Computed values

compound	space group	method	remark	net moment [μB/atom]
KB5C	Pmc21	r²SCAN	-	0.00
trigonal LaSnSbO6	P312, trigonal	r²SCAN	-	0.00
hexagonal thorium monoselenide (ThSe)	P63/mmc, hexagonal	r²SCAN	-	0.00
monoclinic magnesium thiocyanate (Mg(SCN)2)	C2/m, monoclinic	r2SCAN+rVV10	-	0.00
tetragonal In2TeSe2	I41md, tetragonal	r2SCAN+rVV10	-	0.00
Ni2Po2Cl	I4/mmm	r²SCAN	the magnetic order is undecided	0.00
rhombohedral ordered Ge2TeI0.5Br1.5	R3m, rhombohedral	r2SCAN+rVV10	-	0.00
TcH	R-3m	r²SCAN	-	0.00
tetragonal ZrHg2	I4/mmm, tetragonal	r2SCAN+rVV10	-	0.00
orthorhombic Na2ZnBr4	Pnma, orthorhombic	r2SCAN+rVV10	-	0.00
monoclinic KTeO2F	P21/m, monoclinic	r²SCAN	-	0.00
orthorhombic ZrNiP	Pnma, orthorhombic	r²SCAN	-	0.00
tetragonal RbAuS2	P4/mbm, tetragonal	r2SCAN+rVV10	-	0.00
Pd2PtH2	Immm	r²SCAN	-	0.00
Hf6NiSi2	P-62m	r²SCAN	-	0.00
orthorhombic ZnAl2GeP4	Pmn21, orthorhombic	r2SCAN+rVV10	-	0.00
rhombohedral Ba2BiSbO6	-	r²SCAN	-	0.00
LaYTe	I4/mmm	PBE	-	0.00
CaBeSi	P4/nmm	r²SCAN	-	0.00
trigonal ZrGe2O6	P-31m, trigonal	r2SCAN+rVV10	-	0.00
tetragonal Zn3BeTe4	I-42m, tetragonal	r2SCAN+rVV10	-	0.00
monoclinic Hf2AsTe4Br	Pm, monoclinic	rev-vdW-DF2	-	0.00
K2Mg(CO3)2	R-3m	r²SCAN	-	0.00
cubic Cs2NaAlCl6	Fm-3m, cubic	PBEsol	-	0.00
trigonal PtHfSe2S2	P-3m1, trigonal	r2SCAN+D4	-	0.00
tetragonal ZrMoGe	P4/nmm, tetragonal	r²SCAN	-	0.00
orthorhombic sodium selenate (Na2SeO4)	Fddd, orthorhombic	r²SCAN	-	0.00
SrIrAl3	I4mm	r²SCAN	-	0.00
tetragonal SrAg2I4	I422, tetragonal	r2SCAN+rVV10	-	0.00
rhombohedral Pr2Pt2Te	R-3m, rhombohedral	r2SCAN+rVV10	4f moments left out	0.00
trigonal tungsten hexaiodide (WI6)	P-31m, trigonal	rev-vdW-DF2	-	0.00
orthorhombic bismuth oxyiodate (BiO(IO3))	Pca21, orthorhombic	r2SCAN+D4	-	0.00